DFT results

Calculations on Mg2BiAsO6 (space group Cmcm, no. 63) with SevenNet-l3i5 (machine-learned potential) yield a formation energy of -1.89 eV/atom.
Calculations on CaScTaPt2 intermetallic (space group I-4m2, no. 119) with DFT (r2SCAN) yield a formation energy of -0.82 eV/atom.